Computed values

| Formula | Space group | System | Theory | Shear modulus [GPa] | Young's modulus [GPa] |
|---|---|---|---|---|---|
| cubic HfOs2Ge | Fm-3m, cubic | NM calculation | DFT (r2SCAN) | 101 | 267 |
| rhombohedral Al2GdC | R-3m, rhombohedral | - | DFT (r2SCAN) | 49 | 124 |
| orthorhombic IrLuSe3 | Pnma, orthorhombic | - | DFT (r2SCAN) | 52 | 133 |
| hexagonal Hf2Tb3B10 | P6/mmm, hexagonal | - | DFT (PBE) | 182.7 | 417 |
| rhombohedral GdTlS2 | R-3m, rhombohedral | - | r2SCAN+rVV10 | 29 | 73 |
| rhombohedral K2MgSe2O6 | R-3m, rhombohedral | - | r2SCAN+rVV10 | 33 | 83 |
| AlMoO4 | C2/m | - | r2SCAN+U | 66.4 | 178 |
| Eu2CdZn | Fm-3m | - | DFT (r2SCAN) | 22.7 | 56.2 |